Calculated properties

formula; symmetry; functional; result
Ni8IrPt2; P-1; DFT (r2SCAN); "N(EF) including spin-orbit coupling 1.04 per eV per atom; cohesive energy with SOC 4.88 eV/atom"
monoclinic RbGeClF2; P21/m; r2SCAN+rVV10 shifted to the HSE06 gap; "index of refraction at 589 nm for light polarized perpendicular to the ab-plane 1.61; RI at 589 nm (along b) 1.69; refractive index along the a axis at 589 nm 1.94"